Formula & Space group & Method & Result \\
\hline
orthorhombic Gd2Mg3Ni2 & Cmmm, #65 & DFT (r2SCAN) & Gd 5d electron count per atom (filled states) 2.5; Gd 5d-band center vs. EF (occupied states) -2.05 eV; Gd 4f electron count per atom (filled states) 7.1; Gd 4f-band center vs. EF (occupied states) -5.06 eV; Ni 3d electron count per atom (filled states) 8.9; Ni 3d-band center vs. EF (occupied states) -1.90 eV \\
orthorhombic BaBr7Na5 & Cmcm, #63 & r²SCAN+rVV10 & Ba 5p electron count per atom (filled states) 6.0; DOS-weighted average of E − E_VBM over occupied Ba 5p states -11.09 eV; Br 4p electron count per atom (filled states) 5.8; DOS-weighted average of E − E_VBM over occupied Br 4p states -0.99 eV \\
monoclinic Cs2H5Rb3 & C2/m, #12 & r²SCAN+rVV10 & Cs 5p electron count per atom (filled states) 6.0; DOS-weighted average of E − E_VBM over occupied Cs 5p states -8.21 eV; Rb 4p electron count per atom (filled states) 6.0; DOS-weighted average of E − E_VBM over occupied Rb 4p states -10.64 eV; H 1s electron count per atom (filled states) 1.6; DOS-weighted average of E − E_VBM over occupied H 1s states -0.49 eV \\
monoclinic AgPd8V2 & C2/m, #12 & DFT (r2SCAN) & V 3d electron count per atom (filled states) 3.6; V 3d-band center vs. EF (occupied states) -2.12 eV; Pd 4d electron count per atom (filled states) 9.3; Pd 4d-band center vs. EF (occupied states) -2.95 eV; Ag 4d electron count per atom (filled states) 9.8; Ag 4d-band center vs. EF (occupied states) -4.49 eV \\
rhombohedral CaI6Sn2 & R-3m, #166 & r²SCAN+rVV10 & Sn 5s electron count per atom (filled states) 2.0; DOS-weighted average of E − E_VBM over occupied Sn 5s states -5.36 eV; Sn 5p electron count per atom (filled states) 1.7; I 5p electron count per atom (filled states) 5.4; DOS-weighted average of E − E_VBM over occupied I 5p states -2.13 eV \\
orthorhombic BiOF (bismuth oxide fluoride) & Pbcm, #57 & DFT (r2SCAN) & F 2p electron count per atom (filled states) 5.7; DOS-weighted average of E − E_VBM over occupied F 2p states -2.64 eV \\
Li4Fe2Ti3V3O16 & P1 & r²SCAN+U & O 2p electron count per atom (filled states) 5.0; DOS-weighted average of E − E_VBM over occupied O 2p states -4.17 eV \\
cubic OSr3Zn & Pm-3m, #221 & r²SCAN+rVV10 & Zn 3d electron count per atom (filled states) 10; Zn 3d-band center vs. EF (occupied states) -6.90 eV; O 2p electron count per atom (filled states) 5.4; O 2p-band center vs. EF (occupied states) -4.49 eV \\
tetragonal Cu3EuO8Pb2Sr2 & P4/mmm, #123 & r²SCAN+U & Eu 4f electron count per atom (filled states) 6.3; DOS-weighted average of E − E_VBM over occupied Eu 4f states -1.40 eV; Cu 3d electron count per atom (filled states) 9.3; DOS-weighted average of E − E_VBM over occupied Cu 3d states -3.58 eV; O 2p electron count per atom (filled states) 5.1; DOS-weighted average of E − E_VBM over occupied O 2p states -2.86 eV \\
tetragonal Ga2PdRhSr & P4/nmm, #129 & DFT (r2SCAN) & Rh 4d electron count per atom (filled states) 8.6; Rh 4d-band center vs. EF (occupied states) -2.38 eV; Pd 4d electron count per atom (filled states) 9.4; Pd 4d-band center vs. EF (occupied states) -3.37 eV; Ga 4s electron count per atom (filled states) 1.3; Ga 4s-band center vs. EF (occupied states) -6.66 eV \\
hexagonal Ge3Lu5 & P6_3/mcm, #193 & DFT (r2SCAN) & Ge 4p electron count per atom (filled states) 3.2; Ge 4p-band center vs. EF (occupied states) -2.54 eV \\
tetragonal B2C2La & I4/mcm, #140 & DFT (r2SCAN) & La 5d electron count per atom (filled states) 1.7; La 5d-band center vs. EF (occupied states) -4.05 eV; La 4f electron count per atom (filled states) 0.2; La 4f-band center vs. EF (occupied states) -2.54 eV; B 2p electron count per atom (filled states) 2.2; C 2p electron count per atom (filled states) 3.3 \\